Simulation summary

compound & symmetry & case & method & remark & result \\
\hline
SrMgPdAg(11$\bar{2}$0) surface & R3m & 4.6 Å film & HISS+SOC & doubtful: it includes the strain energy of another functional's geometry & γ$_{surf}$ 0.73 J/m^2 \\
YZrP2 & R-3m & - & SOGGA & - & computed band gap 0.00 eV \\
Al$_2$S$_2$Te & I4$_1$md & - & r2SCAN+D3(BJ) & doubtful: it includes the strain energy of another functional's geometry & E$_f$ -1.07 eV per atom \\
GaBAs$_2$ & P3m1 & cadmium incorporated on the gallium sublattice (Cd$_\text{Ga}$), 1 in 9 & r2SCAN & - & cell parameter a 3.666 angstrom; length of lattice vector c 6.250 angstrom; average nearest-neighbor distance at the 4-coordinate dopant site 2.499 angstrom; change in average atomic volume 0.650 % \\